First-principles data

[optB86b-vdW on r²SCAN geometries] W in Pm-3n, dissolved Sb (remark: the same calculation in r2SCAN missed its lab check on differences between solutes): equilibrium activation enthalpy of vacancy-assisted diffusion, with its most stable site as the zero of energy = 5.88 eV
[PBEsol on r²SCAN geometries] hexagonal Os in P63/mmc, solute Be atoms (remark: the same calculation in r2SCAN missed its lab check on differences between solutes): equilibrium activation enthalpy of vacancy-assisted diffusion, with its most stable site as the zero of energy = 5.68 eV
[PBEsol on r²SCAN geometries] hexagonal Hf in P63/mmc, solute Cd atoms (remark: the same calculation in r2SCAN missed its lab check on differences between solutes): equilibrium activation enthalpy of vacancy-assisted diffusion, with its most stable site as the zero of energy = 3.24 eV
[optB86b-vdW on r²SCAN geometries] cubic Al in Fm-3m, solute Ca atoms (remark: the same calculation in r2SCAN missed its lab check on differences between solutes): equilibrium activation enthalpy of vacancy-assisted diffusion, with its most stable site as the zero of energy = 0.86 eV
[optB86b-vdW on r²SCAN geometries] cubic Ag in Fm-3m, solute Si atoms (remark: the same calculation in r2SCAN missed its lab check on differences between solutes): equilibrium activation enthalpy of vacancy-assisted diffusion, with its most stable site as the zero of energy = 1.30 eV
[r2SCAN meta-GGA] hexagonal Re in P63/mmc, solute Ga atoms (remark: this method missed its lab check on differences between solutes): equilibrium activation enthalpy of vacancy-assisted diffusion, with its most stable site as the zero of energy = 4.79 eV